thermal atomic layer deposition of WSi2 from W(CO)6, followed by SiH4 and then H2, on the Si-terminated (112) surface of tetragonal WSi2, doses: 10 Pa for 2 s then 100 Pa for 10 s then 100 Pa for 10 s, with 5 s purges
functional: a mean-field microkinetic model on rev-vdW-DF2 (worse than guessing on published processes)
remark: this model missed its lab check; growth from the precursor alone may be false; the model has no sink for the precursor's carbon, so any that stays limits growth; saturation is unsure, as dense layers rebuild the surface; no growth of WSi2, with solid SiC favoured; that may be false, as this functional puts deposition too far uphill; not yet steady
net Si deposition per ALD cycle at 200 °C: 0.042 atoms/nm²
net W deposition per ALD cycle at 200 °C: 0.021 atoms/nm²

clean NiAl(110) surface, reaction aniline → C6H6N* + H* (by C-H scission), in-plane cell area 0.92 nm²
functional: r²SCAN+rVV10
d_TS(C–H) of the bond cleaved in the reaction: 1.50 Å
lower bound on the imaginary frequency of the transition state: 910 cm^-1

amorphous oxide of Ga and Zn in the atomic ratio 1:5, Zn atom (neighbours O at 1.98, 2.00 and 2.06 Å; H at 1.67 Å; nearest metal Zn at 2.88 Å; 1.67 Å from the defect) at an O vacancy holding one H (charge -1; as H on metal; the missing O was bonded to 1 Ga and 2 Zn; nearest metals Zn at 1.8 Å, Zn at 2.1 Å, Zn at 2.7 Å, Zn at 2.7 Å and Ga at 2.9 Å)
functional: r²SCAN ΔSCF
remark: not checked against measurements; a learned potential made the glass; metals trap two of the electrons, and in HSE06 such forms are almost never as stable as charge +1; without the cell's charged background, about 0.2 eV higher per unit of positive charge
Zn 2p BE shift vs. mean Zn BE of the defect-free film: -0.07 eV

the aqueous cleavage of the Hf-O bond of Hf(OH)3-OSi(OH)3 (a cluster model of a silicate of Hf) by HF, 3 further explicit waters, etchant at 1 mol/L, a path on which the metal first binds the new group
functional: r²SCAN-D4/SMD//B3LYP-D4
remark: this method missed its lab check; includes the metal's uptake of water; the metal may hold too few waters; forms with a further bridge, which can be much lower, were left out
ΔG of the reactant complex vs. separated reactants (25 °C): -62.6 kJ/mol
free energy of the Hf–F bond-forming transition state TS1 relative to the isolated reactants at 25 °C: -12.6 kJ/mol
Gibbs free energy at 25 °C of intermediate Int1 (after the metal binds a new ligand other than water, before bond cleavage) referenced to the infinitely separated reactants: -87.0 kJ/mol
ΔG(TS2, 2 H transfers) vs. separated reactants at 25 °C: -59.4 kJ/mol
G(INT2) − G(separated reactants) at 25 °C (bond intact, new non-aqua ligand on the metal): -57.8 kJ/mol
ΔG(separated reactants → Hf-O cleavage TS3) at 25 °C: -30.6 kJ/mol